With LDA, we obtain for CuPt-ordered GaInSb2 (remark: doubtful: it includes the strain energy of another functional's geometry) an energy difference ΔE with respect to the C222 phase of -94.33 meV/atom.
Calculations on SiSn [F-43m] with MACE-MPA-0 (machine-learned potential) yield an energy difference ΔE with respect to the C222 phase of -157.2 meV/atom.
Calculations on SnIn [Pm-3m] with SevenNet-0 (machine-learned potential) yield an energy difference ΔE with respect to the C222 phase of -0.17 meV/atom.